Computed values

Compound; Symmetry; Method; NN V–O separation [Å]; NN Ir–O separation [Å]
IrV3O9; C2/c; r2SCAN+U; 1.67; 1.98